r2SCAN0 predicts that neutral Al on the P site in Al2 P2 Sr1 [No. 194] (40-atom supercell) (remark: doubtful: the moment doesn't fit the electron count, so bands are partly filled on this k-mesh) has a calculated largest energy gap near the Fermi level of 0.217 eV, a calculated gap between the highest occupied and lowest unoccupied levels of 0.000 eV, a net magnetic moment of the simulation cell (spin only) of 1 μB and a maximum local spin moment of 0.086 μB.

HSE06 predicts that C3 Nb2 Ta1 Ti1(11-20) surface [No. 160] (7.8 Å thick film) (remark: doubtful: it includes the strain energy of another functional's geometry) has a γ_surf of 3.53 J m⁻².

r2SCAN+D3(BJ) gives a neutral F interstitial in KNbO3 [Amm2] (30-atom cell) a net magnetic moment of the simulation cell (spin only) of 1 μB and a maximum local spin moment of 0.531 μB.

PBEsol predicts that a neutral vacant N site (site 2 of 4) in Hf1 N7 Zr6 [No. 12] (28-atom host supercell, chemical potentials taken from the elemental phases) has a defect formation energy of 3.43 eV.

HSEsol+SOC predicts that a (100) film of Rh2CoSe6 (about 9 Å thick (on the ordered crystal's own axes), with S for the outermost Se) has a vacuum work function of 5.46 eV.

SCAN+rVV10 gives Ag1 Cu2 Mg1(100) surface [No. 139] (3.8 Å thick film) a density of states within about 0.2 eV of the Fermi energy of 0.418 states/eV per atom.

PBEsol predicts that Al1 La2 O6 Ru1 [No. 148] has a density of states within about 0.2 eV of the Fermi energy of 0.451 states/eV per atom, a DOS spin polarization near EF of -85.15 %, a Voigt–Reuss–Hill shear modulus of 60.98 GPa, an E_Hill of 166.1 GPa, an elastic constant C11 of 283.9 GPa and an elastic constant C12 of 179.2 GPa.

PBEsol predicts that Co4 Cu1 Ti1 [No. 216] has a density of states within about 0.4 eV of the Fermi energy of 1.223 states/eV per atom, a DOS spin polarization near EF of -51.89 % and a maximum local spin moment of 1.133 μB.

r²SCAN predicts that a neutral H interstitial in In1 N1 Ti2 [No. 160] (28-atom supercell) has a density of states within about 0.4 eV of the Fermi energy of 0.478 states/eV per atom.

r2SCAN+rVV10 predicts that neutral Ga on the Rh site (8-fold site) in Cr1 Ga3 Rh4 [No. 166] (32-atom host supercell, chemical potentials taken from the elemental phases) has a defect formation energy of 2.12 eV.

HSE06 gives the (10-10) surface of ZrNiGa [P-62m] (5.9 Å film) a density of states within about 0.2 eV of the Fermi energy of 0.658 states/eV per atom.

PBEsol predicts that the (0001) surface of Mn2PtNi9 [P-3m1] (6.1 Å film) has a net magnetization of 1.12 Bohr magnetons per atom.